1. the gas-phase dissociative ionization e⁻ + TaO(NH2)2 → TaO(NH2) + NH2⁺ + 2 e⁻: B2GP-PLYP-D3(BJ)//ωB97X-D3(BJ) (remark: not checked against measurements) thermodynamic energy threshold E_thr at 0 K 15.76 eV
2. amorphous In-Ga-Zn-O (In:Ga:Zn = 1:1:2), O atom (bonded to 1 In, 1 Ga and 1 Zn; 3.30 Å from the defect) at interstitial H (charge +1; as a hydroxyl; nearest metals Zn at 2.3 Å, In at 2.5 Å, Zn at 2.6 Å, In at 2.7 Å and Zn at 3.2 Å): HSE06 on r2SCAN geometries (remark: such values missed their lab check; a learned potential made the glass) ¹⁷O quadrupolar coupling constant C_Q 4.70 MHz
3. gas-phase ligand-exchange reaction MoOF₄ + Al(CH₃)₂Cl → MoOClF₃ + Al(CH₃)₂F: collision-limit rate theory on ωB97M-V//ωB97X-D3(BJ) (remark: not checked against measurements; no saddle was found, and the real rate may be far lower) log10 of an upper bound on the fraction of collisions that lead to reaction at 100 °C in the high-pressure limit -0.1, log10 of an upper bound on the fraction of collisions that lead to reaction at 200 °C in the high-pressure limit -0.1, log10 of an upper bound on the fraction of collisions that lead to reaction at 300 °C in the high-pressure limit -0.1, log10 of an upper bound on the fraction of collisions that lead to reaction at 400 °C in the high-pressure limit -0.1
4. aqueous reaction of OH⁻ and N(CH₃)₄⁺ with SiF₃-N(SiH₃)₂ (a model cluster for Si3N4) that breaks the Si–N bond, 3 additional explicit water molecules, 1 M preassociated etchant, associative pathway: LC-ωPBE-D3(BJ)/SMD//B3LYP-D4 (remark: this method missed its lab check; no saddle was found, so a constrained structure stands in for it) Gibbs free energy of the first transition state (Si-O bond formation and H transfer) relative to the separated reactants at 25 °C 30.7 kJ mol⁻¹
5. Zr5Pb3Si [P63/mcm], r2SCAN structure: LAK + Boltzmann transport with a constant mean free path (remark: not checked against measurements) transverse Lorentz-force magnetoresistance Δρ/ρ (mean over three axes, B × MFP = 100 T nm) 4.1 %, transverse Lorentz-force magnetoresistance Δρ/ρ (mean over three axes, B × MFP = 1000 T nm) 79 %, orbital Δρ_∥/ρ_0 averaged over three axes at Bℓ = 100 T·nm 2.0 %, orbital Δρ_∥/ρ_0 averaged over three axes at Bℓ = 1000 T·nm 25 %
6. OH-covered bixbyite In₂O₃(111), bridging OH site density 3.4 per nm², reaction O-ZnEt* + H2O → O-Zn(OH)* + C2H6 (co-reactant's ligand exchange; following O-H* + ZnEt2 → O-ZnEt* + C2H6; the grafted Zn is bonded to one O and one OH of the surface), cell cross-section 1.78 nm² parallel to the surface: ωB97M-V//r2SCAN+rVV10 (remark: r2SCAN+rVV10 missed its lab check on barriers) E_a (relative to the adsorbed state) 1.38 eV, apparent barrier referenced to separated reactants 0.35 eV, E_a,rev (from adsorbed products) 1.14 eV
7. Mo in place of one Ir atom 2.2 Å below the Ir(111) surface: BEEF-vdW on rescaled rev-vdW-DF2 geometries (remark: the same calculation in rev-vdW-DF2 missed its lab check on pure metals) substitutional energy of Mo at the Ir site (μ_Mo and μ_Ir from the pure solids) -1.67 eV, segregation energy relative to the equivalent site 4.4 Å below the surface (negative if this site is favored) -0.45 eV
8. NH₂ on the bare p(2×2)-reconstructed Si(100) surface with buckled dimers, adsorbed without dissociation, 0.85/nm²: rev-vdW-DF2//r2SCAN+rVV10 (remark: the same calculation in r2SCAN+rVV10 missed its lab check) adsorption energy (negative if bound) -3.62 eV
9. TiN (100), bare, reaction WF6 → WF5* + F* at a full inhibitor layer of acetic acid (bound by AcOH → C2H3O2* + ½ H2; 5.6 per nm²), cell footprint 1.78 nm²: rev-vdW-DF2//r2SCAN+rVV10 (remark: not checked against measurements; from a constrained structure, not a true saddle; its electronic state is in doubt; other bonds change too; the adsorbed precursor is ionized, so this holds only at about one per cell; the inhibitors move aside, over an unknown barrier) activation energy E_a referenced to the adsorbed state 1.04 eV
10. Ge, Mn_Ge defect, N↑ − N↓ equivalent to 3 μB at q = 0 and 4 μB at q = -1: DD-r2SCAN (remark: may be a broken-symmetry spin state; depends on the cell's size; from an extrapolated curve; such barriers missed their lab check, and real ones can be far lower) E_b,n (classical, CC diagram, q = 0 before capture) 0.92 eV, classical hole capture barrier at charge -1 from the configuration coordinate diagram 0.36 eV
11. am-InGaZnO₄, O atom (bonded to 2 In and 1 Ga; to 3 In and 1 Ga without the defect; 3.08 Å from the defect) at an O vacancy (charge +2; the missing O was bonded to 3 In and 1 Zn; nearest metals In at 2.1 Å, Zn at 2.2 Å, In at 2.4 Å, In at 2.9 Å and Ga at 3.0 Å): LAK on r2SCAN geometries (remark: such values missed their lab check; a learned potential made the glass) ¹⁷O quadrupolar coupling constant C_Q 3.68 MHz
12. hydroxyl-terminated α-Al₂O₃(0001) (15.3 μ-OH/nm²), band of the bend of OH bonded to two Al (the highest in wavenumber of 3 such; 6 modes per cell) at the reacting site before the step O-H* + HfCl4 → O-HfCl3* + HCl, cell covering 1.4 square nanometres: rev-vdW-DF2 (remark: not checked against measurements) IR intensity per cell with the field normal to the surface 49 km/mol
13. HfO₂:Sr (3.12 cat%) in the monoclinic P21/c phase with compensating V_O on 1.56% of sites, epitaxially strained to the (001) plane of the polar phase at +1% biaxial strain, in its own lowest-energy orientation, single Hf₃₁SrO₆₃ SQS: DFT (PBEsol) (remark: not checked against measurements) energy difference from the polar Pca2_1 film, E − E_film(Pca2_1) -45.4 meV per formula unit
14. XeF₂ on an otherwise clean Cu(111) surface, coverage 1.14 per nm², reacted: split into Xe (unbound) and 2 × F (on Cu), 2 Xe-F bonds opened: r2SCAN+rVV10 min. d(F–Cu), adsorbate F to surface Cu 2.04 Å
15. Ta3S2 [Aem2], r2SCAN structure, axes c < a < b: r2SCAN+SOC + Boltzmann transport with a constant relaxation time (remark: the same calculation in r2SCAN missed its lab check on Hall coefficients for a constant mean free path; its Fermi surface is small, so slight doping could change this greatly; so anisotropic that a polycrystal's value can lie far from the mean) ordinary Hall effect (OHE) coefficient in a weak a-axis magnetic field at 295 K (negative for electrons) 72.9 ×10⁻¹⁰ m³/C, weak-field ordinary Hall coefficient at 295 K with the magnetic field along the b axis 180 ×10⁻¹⁰ m³/C, low-field ordinary R_H (295 K, H ∥ c) -176 ×10⁻¹⁰ m³/C, ordinary Hall coefficient R_0 in the weak-field limit at 295 K, averaged over directions (negative for electron-like carriers) 25.7 ×10⁻¹⁰ m³/C
16. a-InZnO (In:Zn = 1:3), O atom (neighbours Zn at 1.95 Å (which has 4 O), Zn at 2.00 Å (4 O), Zn at 2.02 Å (4 O), Zn at 2.12 Å (3 O); 3.7 Å from the defect) at an O vacancy (charge 0; the missing O was bonded to 2 In and 2 Zn; nearest metals In at 1.4 Å, Zn at 2.1 Å, In at 2.7 Å, Zn at 3.2 Å and Zn at 3.3 Å): HSE06 on r2SCAN geometries (remark: such values missed their lab check; a learned potential made the glass; includes a lasting rearrangement of the glass) ¹⁷O quadrupolar coupling constant C_Q 1.55 MHz, asymmetry parameter of the nuclear quadrupole interaction 0.88
17. ordered Hf₀.₅Zr₀.₅O₂ [No. 7], F_O defect, orthorhombic (polar), (001) planes occupied alternately by Hf and Zr, defect charge +1, O site with CN = 3, C1 local symmetry: HSE06 at r2SCAN's lattice defect bond length d_F-Hf (shortest) 2.142 Å
18. SiBr₂N(CH₃)₂ adsorbed on the Si-terminated (112) surface of tetragonal MoSi₂: optB88-vdW//rev-vdW-DF2 (remark: the same calculation in rev-vdW-DF2 missed its lab check) formation energy relative to CH₄(g), NH₃(g), SiH₄(g), HBr(g) and H₂(g) -2.04 eV
19. isolated neutral Si–Co atom pair, sign convention: + for a positive Co end, state: lowest found: scalar-relativistic r2SCAN permanent dipole moment (PDM) at R = 0.5 Å 1.01 D, permanent dipole moment (PDM) at R = 0.6 Å 1.34 D, permanent dipole moment (PDM) at R = 0.7 Å 3.10 D, permanent dipole moment (PDM) at R = 0.8 Å 3.41 D, permanent dipole moment (PDM) at R = 0.9 Å 4.06 D, permanent dipole moment (PDM) at R = 1 Å 2.85 D
20. the reaction CH2C(O)NC* + O* → CHC(O)NC* + OH* on Ru(10-15): rev-vdW-DF2 (remark: not checked against measurements) reaction energy with each species adsorbed separately 0.60 eV
21. amorphous In-Ga-Zn-O (In:Ga:Zn = 1:3:6), O atom (bonded to 4 Zn at 1.93 to 2.13 Å), melt-quench model no. 2, without defects: HSE06 on r2SCAN geometries (remark: such values missed their lab check; a learned potential made the glass) ¹⁷O quadrupolar coupling constant C_Q 2.71 MHz
22. the product complex of the gas-phase reaction Al(CH3)3 + Si(NH2)4 → Al(CH3)2(NH2) + Si(CH3)(NH2)3, singlet; second reactant: a molecular model of an amino group; surface modeled: silicon nitride: PW6B95-D3(BJ)//ωB97X-D3(BJ) (remark: not checked against measurements) H(298 K) − ΣH(free reactants, 298 K) -123.5 kJ mol⁻¹
23. gas-phase dissociative electron attachment e⁻ + Zr(MeCp)Me → Zr(MeCp)⁻ + CH3: B2GP-PLYP-D3(BJ)//ωB97X-D3(BJ) (remark: not checked against measurements) thermodynamic energy threshold E_thr at 0 K 2.51 eV
24. amorphous In-Ga-Zn-O (In:Ga:Zn = 1:1:4), O atom (neighbours Zn at 1.90 Å (which has 3 O), Zn at 1.95 Å (4 O), In at 2.14 Å (6 O); 2.79 Å from the defect) at an O vacancy (charge +1; the missing O was bonded to 1 In and 3 Zn; nearest metals Zn at 1.7 Å, Zn at 1.7 Å, Zn at 1.9 Å, In at 2.4 Å and Ga at 3.6 Å): HSE06 on r2SCAN geometries (remark: a learned potential made the glass; this form is never the stable one in HSE06) s-orbital spin population in the atom's PAW sphere 0.008 electrons, atomic p spin population (PAW sphere) 0.073 electrons
25. 4H-CSi [No. 186], Na_Si defect, 4H structure, k site of the Si sublattice, defect charge -3, 1e20 defects per cm³, BTE-RTA at 300 K, phonon-carrier scattering excluded: PBEsol (partly with r2SCAN force constants) + T-matrix and Boltzmann transport (remark: the same calculation in r2SCAN missed its lab check on dopants that give free carriers; the defect's scattering is probably a little low; from a small supercell, whose images affect the defect strongly) frequency below which phonons carry 50% of the heat 3.1 THz, phonon mean free path at 50% cumulative thermal conductivity 1200 nm
26. tetragonal P42/nmc HfO₂ with La and Mo substituting 12.5% and 6.25% of the cations, respectively, stress-free, Hf₂₆La₄Mo₂O₆₄ SQS supercell, one configuration: r2SCAN+rVV10 (remark: the tetragonal cell is distorted, and is tetragonal only on average) V per cation 34.96 Å3
27. electron-impact fragmentation of AuCl(PH₃) gas into the anion AuCl⁻ and the cation PH₃⁺: r2SCAN-D4//ωB97X-D3(BJ) (remark: not checked against measurements) thermodynamic energy threshold E_thr at 0 K 10.00 eV
28. isolated neutral N–Ca atom pair, ΔE = E_pair − ΣE_atom, lowest electronic state identified: scalar-relativistic CCSD(T) (remark: not checked against measurements; the basis may hold a barely bound electron too tightly) pair potential V(r) at r = 0.5 Å 384.5 eV
29. AlCl adsorbed on Al-terminated Al3Ti(110): RPBE//rev-vdW-DF2 (remark: the same calculation in rev-vdW-DF2 missed its lab check) adsorption energy E_ads (negative = bound) -1.78 eV, reaction energy of formation from solid aluminum, gaseous HCl and gaseous H₂ -1.44 eV
30. layered hexagonal (held flat) ZnO with Mg on 75% of the cation sites, stress-free, one quasi-random Mg36Zn12O48 cell: HSE06 on r2SCAN+rVV10 geometries (remark: not checked against measurements) VBO vs. wurtzite phase, anion-site alignment 0.57 eV, shift of the conduction band minimum from its wurtzite-phase value, referenced to the anions 0.26 eV
31. AlCl₃/β-Si₃N₄(0001) with 6.0 nm⁻² Si–H and 6.0 nm⁻² NH, adsorbed without dissociation, 0.67/nm²: HSE06-D3//r2SCAN+rVV10 (remark: not checked against measurements; counts from the monomer, though the vapour can be largely dimers) adsorption energy (negative if bound) -1.78 eV
32. WO₂I + I⁺ dissociation channel of isolated WO₂I₂⁺: ωB97M-V//ωB97X-D3(BJ) (remark: not checked against measurements; includes a large, rough spin-orbit shift) reaction energy for dissociation at 0 K 3.24 eV